monoclinic Ta2NbRu6Pt3 (C2/m, no. 12) by AM05 (remark: doubtful: it includes the strain energy of another functional's geometry) -> energy of mixing from NbRu2Pt and TaRu2Pt in the P4/mmm structure 0.026 meV/atom